Simulation summary

formula  symmetry  functional  result
Sn2CuCoTi2  P-4m2  HSE06 hybrid DFT  calculated band gap 0.42 eV
BiSc3Sb2  P-3m1  r2SCAN meta-GGA  density 6.25 g/cm³; energy above competing phases 6 meV/atom; cohesive energy 4.27 eV/atom; states at Fermi level 0.15 per eV per atom
AuKRbSb  Pmmn  r²SCAN+rVV10  volume 34.7 Å³ per atom
Ta10Sb5As2I  Pm  r²SCAN+rVV10  calculated band gap 0.00 eV